HSE06 hybrid DFT run on lithium vanadium nitride (Li5V2N5) [C2/m] finished: calculated bandgap energy = 2.34 eV
r2SCAN meta-GGA run on radium lanthanum iridium oxide (Ra4LaIr3O12) [C2/m] finished: mean atoms-in-molecules (AIM) charge on Ra = 1.66 e, mean atoms-in-molecules (AIM) charge on La = 2.07 e, mean atoms-in-molecules (AIM) charge on Ir = 1.74 e, mean atoms-in-molecules (AIM) charge on O = -1.16 e
HSE06 hybrid DFT run on barium manganese bromide (BaMnBr6) [C2/c] finished: calculated minimum direct energy gap = 0.88 eV
r2SCAN shifted to the HSE06 gap run on thallium strontium tantalum oxide (TlSr2TaO6) [P21/c] finished: long-wavelength refractive index = 2.08, high-frequency dielectric constant ε∞ = 4.34, refractive index at 589 nm = 2.14, birefringence in the long-wavelength limit = 0.009, birefringence value (Δn) at λ = 589 nm = 0.011, Abbe number (νd) = 24
r2SCAN with spin–orbit coupling run on potassium palladium indium oxide (K3PdIn3O8) [R-3m] finished: spin splitting of the valence band = 0.00 meV, linear spin-splitting coefficient for holes = 0.00 eV Å, SOC-induced conduction-band spin splitting = 0.00 meV, CB spin-splitting coefficient α = 0.00 eV Å
r2SCAN meta-GGA run on thallium fluoride (Tl3F4) [R-3m] finished: V/N = 23.4 Å³/atom
r2SCAN meta-GGA run on La2HfN2Se2 [I4/mmm] finished: mean atoms-in-molecules (AIM) charge on La = 1.89 e, mean atoms-in-molecules (AIM) charge on Hf = 2.31 e, mean atoms-in-molecules (AIM) charge on N = -1.79 e, mean atoms-in-molecules (AIM) charge on Se = -1.25 e
r2SCAN+rVV10 run on Cs2NbSCl5 [I4mm] finished: Cs 5p orbital occupancy per atom = 6.0, centroid of the occupied Cs 5p PDOS (E_VBM = 0) = -6.23 eV, Nb 4d orbital occupancy per atom = 3.6, S 3p orbital occupancy per atom = 4.5, centroid of the occupied S 3p PDOS (E_VBM = 0) = -0.91 eV, Cl 3p orbital occupancy per atom = 5.5
r2SCAN meta-GGA run on W2CoNi6 intermetallic [C2/m] finished: modulus of the Co atomic spin moment with SO coupling = 1.02 μ_B
r2SCAN meta-GGA run on NaCuO2 [C2/m] finished: hole effective mass along the b axis = 1.8 m₀, valence-band hole effective mass at an angle of 5° to a = 2.8 m₀, effective mass of holes at 5° to the ab-plane normal = 19 m₀
r2SCAN meta-GGA run on monoclinic Eu2Mo3O12 finished: energy separation between the spin-up and spin-down valence band maxima = 0.14 eV, fully spin-polarised energy range at the bottom of the conduction band = 3.16 eV
r2SCAN meta-GGA run on La2Ir4CuSn3 [P-4m2] finished: Drude plasma energy ħΩ_p = 3.25 eV, √⟨v_F²⟩ = 4.02 ×10⁵ m/s, λ × ρ0 = 20.2 ×10⁻¹⁶ Ω m², lowest Drude plasma frequency = 2.30 eV, highest plasma frequency ωp in any direction = 3.63 eV, best-axis ρλ = 16.7 ×10⁻¹⁶ Ω m²
r2SCAN meta-GGA run on barium iridium germanide (Ba3Ir4Ge4) [I-43m] finished: Ba 5d projected DOS at the Fermi level (states/eV per Ba atom) = 0.44, Ir 5d projected DOS at the Fermi level (states/eV per Ir atom) = 0.61, Ge 4s projected DOS at the Fermi level (states/eV per Ge atom) = 0.064, Ge 4p projected DOS at the Fermi level (states/eV per Ge atom) = 0.42
r2SCAN meta-GGA run on ZrTa5 [Cmmm] finished: imaginary part of the dielectric constant due to interband transitions at 3 eV = 14, imaginary part of the dielectric constant due to interband transitions at 5 eV = 16
r2SCAN+rVV10 run on potassium magnesium ruthenium chloride (KMgRuCl6) [P312], 99Ru Mössbauer spectrum finished: Ru isomer shift δ (vs. Ru metal) = -0.66 mm/s, Ru Mössbauer quadrupole coupling constant e²qQ = 1.31 mm/s, main component Vzz of the EFG tensor at Ru = 17.0 ×10²¹ V/m², electric field gradient asymmetry η at the ruthenium nucleus = 0.69
r2SCAN meta-GGA run on Zr3NiIrAuAl3 [P-6] finished: bare Drude plasma energy = 3.03 eV, lowest unscreened intraband plasma energy over electric-field directions = 0.71 eV, position of the lowest plasmon resonance = 16.24 eV, total solar absorptance of an opaque surface = 43 %, light transmittance τv of a 10 nm layer = 19 %, hyperbolic bandwidth = 0.25 eV
r2SCAN meta-GGA run on GaTi4S8 [F-43m] finished: mean atoms-in-molecules (AIM) charge on Ga = 1.33 e, mean atoms-in-molecules (AIM) charge on Ti = 1.76 e, mean atoms-in-molecules (AIM) charge on S = -1.05 e
r2SCAN meta-GGA run on zirconium rhodium silicide (ZrRh5Si) [P4/mmm] finished: bare Drude plasma energy = 4.92 eV, lowest unscreened intraband plasma energy over electric-field directions = 4.63 eV, position of the lowest plasmon resonance = 21.89 eV, plasmonic quality factor −ε1/ε2 at 633 nm = 0.06, total solar absorptance of an opaque surface = 38 %, light transmittance τv of a 10 nm layer = 22 %
r2SCAN+U run on barium samarium molybdenum oxide (Ba2SmMoO6) [P-1] finished: main component Vzz of the EFG tensor at Ba = 4.17 ×10²¹ V/m², electric field gradient asymmetry η at the barium nucleus = 0.71, Ba quadrupolar coupling constant CQ (absolute value) = 23.8 MHz, highest-frequency Ba NQR line = 12.9 MHz, main component Vzz of the EFG tensor at Mo = 7.08 ×10²¹ V/m², electric field gradient asymmetry η at the molybdenum nucleus = 0.14
r2SCAN shifted to the HSE06 gap run on UO2(IO3)2 [P21/c] finished: absorption threshold for vertical transitions at α = 1 μm⁻¹ = 4.32 eV, calculated offset of the absorption onset above the band gap = 0.12 eV, absorption threshold for vertical transitions at α = 10 μm⁻¹ = 4.40 eV, α_direct at λ = 589 nm = 0.00 per μm, theoretical maximum power conversion efficiency of a 0.5 μm thick solar cell from direct absorption = 0.0 %
r2SCAN+rVV10 run on BrF5 [Cmc21] finished: me*[001] = 1.3 m₀, electron effective mass me* along the a direction = 7.2 m₀, effective mass of electrons along the crystallographic b axis = 23 m₀
r2SCAN meta-GGA run on LaYAu intermetallic [Amm2] finished: Au 5d orbital occupancy per atom = 9.5, occupied Au 5d band centre relative to EF = -5.02 eV
r2SCAN meta-GGA run on LaPdAgAu intermetallic [R3m] finished: Drude plasma energy ħΩ_p = 4.18 eV, √⟨v_F²⟩ = 6.36 ×10⁵ m/s, λ × ρ0 = 18.6 ×10⁻¹⁶ Ω m², lowest Drude plasma frequency = 2.90 eV, highest plasma frequency ωp in any direction = 4.69 eV, best-axis ρλ = 15.2 ×10⁻¹⁶ Ω m²
r2SCAN meta-GGA run on Eu3S2F4 [I4/mmm], 151Eu Mössbauer spectrum finished: site-averaged isomer shift δIS (rel. to EuF3) = -5.5 mm/s